According to r2SCAN meta-GGA, the potassium nickel telluride KNi₂Te₃ (space group P-3m1) has a magnetic moment per atom of 0.0 μB/atom.